Calculated properties

triclinic gadolinium aluminum molybdenum oxide Gd₈Al₇MoO₂₄(11̄0) slab (P1̄) | DFT (r2SCAN) | surface energy 1.62 J/m²
zinc-blende InAs (F-43m), (110) surface | DFT (r2SCAN) | surface energy 0.57 J/m² [measured: surface energy 0.43 J/m² (single crystal, (110) face, indentation)]
tetragonal sodium gadolinium oxide NaGdO₂(100) slab (I4₁/amd) | DFT (r2SCAN) | surface energy 0.78 J/m²
hexagonal YScAl intermetallic (P6₃/mmc), (112̄3) slab | DFT (r2SCAN) | surface energy 1.27 J/m²